DFT results

Task: estimate the DFT (r2SCAN) result for ordered Sn0.1875Si0.125Ge0.6875 (space group Pm, #6).
Answer: energy relative to the composition-weighted average of Sn5Ge11 and Si5Ge11 in their Pm forms 13.25 meV per atom